Computed values

[r2SCAN] LiMgSc6Zr4N12 [No. 42]: shear modulus of elasticity = 158 GPa, Young's modulus = 379 GPa